Simulation summary

compound, symmetry, system, functional, remark, result
amorphous TiO2 with 4.1 OH per nm², -, "reaction O-[C3H9Si]* + Ti(NMe2)4 → O-Ti(NMe2)3* + [C3H9Si]NMe2 (Ti(NMe2)4 = tetrakis(dimethylamido)titanium) at a full inhibitor layer of (dimethylamino)trimethylsilane (bound by SiMe3(NMe2) + H* → SiC3H9* + C2H7N; 3.4 per nm²), 1.46 nm² cell", r2SCAN+rVV10, an unconfirmed saddle; one patch of a glass that a learned potential made, reacting Si-N distance at the transition state 2.09 Å; reacting Ti-O distance at the transition state 3.04 Å; reacting Si-O distance at the transition state 1.77 Å; reacting Ti-N distance at the transition state 2.09 Å
BaTiO₃, #99, "tetragonal perovskite structure, in tension along [100], other stresses relaxed", r²SCAN, "in r2SCAN the structure is unstable, or nearly so, even before it's strained", true tensile stress (at 30% tensile strain) 21.2 GPa; true tensile stress (at 32.5% tensile strain) 20.8 GPa
"AlMe2Cl adsorbed on GaAs(110), with one OH on each top Ga and one H on each top As", -, "undissociated, 0.74 molecules/nm²", rev-vdW-DF2//r2SCAN+rVV10, "not checked against measurements; counts from the monomer, though the vapour can be largely dimers; the surface is metastable, as it has a lower form; at best metastable, as a reacted form is lower in r2SCAN+rVV10", adsorption energy (negative if bound) -1.75 eV
Ti-for-W substitution in a freestanding 2H-phase WSe₂ monolayer, -, -, r2SCAN+rVV10, such values missed their lab check, transition level above valence band (-1/-2) 1.49 eV; transition level below conduction band (-1/-2) 0.22 eV; transition level relative to the vacuum level (-1/-2) -3.86 eV
SiH₃ adlayer on Si-terminated NbSi₂(101̄2), -, supercell area of 1.53 nm², rev-vdW-DF2, not checked against measurements; at best metastable in rev-vdW-DF2; lies above a mixture of thinner and denser layers in rev-vdW-DF2, "mean formation energy per adsorbate (9.1 per nm², against SiH4(g) and H2(g)) -0.19 eV"
wurtzite AlN, -, "P at the Al position (PAl), charge +2, defect conc. 1E20 cm-3, w/o free-carrier scattering", HSE06 (partly with r2SCAN force constants) + T-matrix and Boltzmann transport, the same calculation in r2SCAN missed its lab check on dopants that give free carriers; the defect's scattering is probably a little low, mean phonon-defect scattering rate from the force-constant change alone (2 THz) 0.045 ns⁻¹; mean phonon-defect scattering rate from the force-constant change alone (3 THz) 0.31 ns⁻¹; mean phonon-defect scattering rate from the force-constant change alone (4 THz) 1.3 ns⁻¹; mean phonon-defect scattering rate from the force-constant change alone (6 THz) 11 ns⁻¹; mean phonon-defect scattering rate from the force-constant change alone (8 THz) 57 ns⁻¹; mean phonon-defect scattering rate from the force-constant change alone (12 THz) 70 ns⁻¹
amorphous InGaZnO₄, -, "O atom (of a hydroxyl; neighbours In at 2.13 Å (which has 5 O), In at 2.19 Å (6 O); H at 0.979 Å; 0.98 Å from the defect) at interstitial H (charge +1; as a hydroxyl; nearest metals Zn at 2.3 Å, In at 2.5 Å, In at 2.6 Å, Ga at 2.8 Å and Zn at 3.0 Å)", LAK with a full core hole on r2SCAN geometries, such values missed their lab check; a learned potential made the glass, shift of the onset of the O K-edge absorption (relative to the same atom without the defect) 1.88 eV; shift of the centroid of the O K-edge absorption (relative to the same atom without the defect) 0.88 eV
"AlCl₃ on OH/H-terminated Si(100)-(2×1), one of each per dimer, with the OH groups all on one side of the dimer row", -, "undissociated, 0.85 molecules/nm²", r2SCAN+rVV10, some Bader basins are ill defined, net Bader charge on the adsorbate 0.01 e
gaseous ClO3⁻, -, "singlet, anion of: chlorine trioxide", ωB97X-D3(BJ), -, zero-point energy 0.293 eV
zinc-blende SiGe, F-43m, "interstitial F, an ordered alloy, charge 0, spin 1/2, about Cs symmetry, nucleus: Ge with 4 Si at 2.38 to 2.41 Å, 3.26 Å from the atom with the most spin", PBEsol on HSE06 geometries, this charge is never the stable one, net spin on the atom (in its Voronoi cell) 0.016 electrons
OSiO adsorbed on the Al/Rh termination of RhAl(110), -, -, r2SCAN+rVV10//rev-vdW-DF2, the same calculation in rev-vdW-DF2 missed its lab check, "formation energy (against H2O(g), SiH4(g) and H2(g)) -2.44 eV"
a-HfSiO₄, -, "reaction Hf-O + H2O → Hf-OH + H-O of one molecule with one Hf-O bond, scission of one typical 1.98 Å bond, first shell of attacked Hf: 6 O, of departing O: 1 Si + 1 Hf, O-centered angle involving this bond 134°", r2SCAN on r2SCAN+rVV10 geometries, not checked against measurements; a learned potential made the glass; other bonds change too; the search is unsure in glasses with a metal, energy of the molecule beside the bond before it reacts (relative to the free gas and the empty glass) -1.04 eV